First-principles data

Compound, System, Functional, Remark, Result
B-Nb2O5, Ca substitutional on Nb, DD-RSH-CAM, -, zero phonon line (electron capture at charge -2) 2.76 eV; relaxation energy (electron capture at charge -2) 2.02 eV; mean phonon energy (electron capture at charge -2) 58 meV; lower bound on the Huang Rhys factor (electron capture at charge -2) 34.8; classical barrier to nonradiative capture (electron capture at charge -2) 0.07 eV
4H-SiC, "Sc substitutional on C, 4H polytype, hexagonal (h) C site, charge +1, Sc relaxed off the site, like an interstitial beside a vacancy, no free-carrier scattering, 1e20 defects/cm³", HSE06 (partly with r2SCAN force constants) + T-matrix and Boltzmann transport, "the same calculation in r2SCAN missed its lab check on dopants that give free carriers; the defect's scattering is probably a little low; from a small supercell, whose images affect the defect strongly", mean phonon-defect scattering rate from the force-constant change alone (2 THz) 0.31 ns⁻¹; mean phonon-defect scattering rate from the force-constant change alone (3 THz) 1.7 ns⁻¹; mean phonon-defect scattering rate from the force-constant change alone (4 THz) 6.7 ns⁻¹; mean phonon-defect scattering rate from the force-constant change alone (6 THz) 81 ns⁻¹; mean phonon-defect scattering rate from the force-constant change alone (8 THz) 230 ns⁻¹; mean phonon-defect scattering rate from the force-constant change alone (12 THz) 220 ns⁻¹
amorphous In-Ga-Zn oxide (In:Ga:Zn = 2:3:1), "O atom (bonded to 1 In, 2 Ga and 1 Zn; 3.17 Å from the defect) at interstitial H (charge -1; as a hydroxyl; nearest metals Zn at 2.5 Å, Ga at 2.5 Å, Ga at 2.6 Å, Ga at 2.8 Å and Ga at 3.2 Å)", r2SCAN meta-GGA, "such values missed their lab check; a learned potential made the glass; metals trap two of the electrons, and in HSE06 such forms are almost never as stable as charge +1", quadrupole coupling C_Q of ¹⁷O -3.68 MHz; field-gradient asymmetry η 0.38
6-layer stack of BN in Ab Bc Ca Ab Bc Ca stacking, "sites lettered from the bottom, anions in capitals", rev-vdW-DF2, not checked against measurements, spacing between the facing atomic planes of layers 1 and 2 (from the bottom) 3.272 Å; spacing between the facing atomic planes of layers 2 and 3 (from the bottom) 3.261 Å; spacing between the facing atomic planes of layers 3 and 4 (from the bottom) 3.260 Å; spacing between the facing atomic planes of layers 4 and 5 (from the bottom) 3.261 Å; spacing between the facing atomic planes of layers 5 and 6 (from the bottom) 3.272 Å